{"formula": "monoclinic IGZO (InGaZnO4)", "sg": "#10", "case": "manganese on the gallium site (Mn_Ga), ordered cations, spin moment of 3 μB in the +1 charge state and 4 μB in the 0 charge state", "xc": "HSE", "remark": "such barriers missed their lab check, and real ones can be far lower", "classical thermal barrier for electron capture from the 1D configuration-coordinate model, starting charge state +1 [eV]": 0.06, "activation barrier for capture of an electron at charge +1, Marcus model [eV]": 0.11, "classical hole capture barrier at charge 0 from the configuration coordinate diagram [eV]": 0.00, "E_b (Marcus), hole capture, q = 0 [eV]": 0.01}
{"formula": "Si(100)-(2×1):Cl with one Cl on each dimer atom", "case": "etch step (*Si)2(*SiCl)Si• + IF5(g) → (*Si)2(*SiCl)SiF + IF4(g) (the dangling bond taking F from IF5), in-plane supercell area: 1.18 nm2", "xc": "rev-vdW-DF2//r2SCAN+rVV10", "remark": "not checked against measurements; its electronic state is in doubt", "reaction energy to the adsorbed products, referenced to the separated reactants, excluding desorption [eV]": -2.23, "desorption energy of the volatile product [eV]": 0.32}
{"formula": "OSG (SiCOH) with a Si-CH2-Si to Si-O-Si ratio of 1:3 (Si32C16O48H32 cell)", "case": "reaction Si-C + HF → Si-F + H-C of one molecule with one Si-C bond, attack at the Si of one SiO2C2 unit, 1.87 Å bond picked for low final-state energy, leaving C attached to 2 H and 2 Si at 107°, 111° and 116° to this bond", "xc": "r2SCAN+rVV10", "remark": "barely checked against measurements; the glass is a bond-switching model; probably about 0.2 eV too low, to judge by coupled cluster on molecules", "reaction barrier measured from the free molecule and the empty glass [eV]": 1.22, "energy barrier relative to the most stable pre-reaction complex at the bond [eV]": 1.75}
{"formula": "zinc-blende Si0.5Ge0.5", "case": "pair made of interstitial fluorine and a silicon monovacancy (F_i–V_Si), ordered compound, not a random alloy, M_tot(q = 0) = 1 μB, M_tot(q = -1) = 2 μB", "xc": "HSE", "remark": "the same atoms are lower as another defect; the spin is unsure; such values missed their lab check", "emission FWHM at 0 K for electron capture in charge state 0 [eV]": 0.10, "PL band width W(0 K) for hole capture by the -1 state [eV]": 0.09}